Calculated properties

Task: estimate the DFT (PBEsol) result for a (010) slab of CsY3Ge5 in Cmcm, #63.
Answer: surface energy σ 0.3 J/m²

Task: estimate the r2SCAN meta-GGA result for HfCoRu2Al2 in P-3m1.
Answer: theoretical density 9.77 g cm⁻³, formation energy ΔE_cp relative to the most competing phases 42 meV atom⁻¹, cohesive energy (E_coh) 5.82 eV/atom and DOS(E_F) 0.33 per eV per atom

Q: What does HSE06 hybrid DFT give for BaCuScSe3 in Cmcm, #63?
A: The net magnetization is 0.0 μB/atom.

Q: What does r2SCAN meta-GGA give for Ag5Al6O12 in P-62m, #189?
A: The bulk elastic modulus is 156 GPa.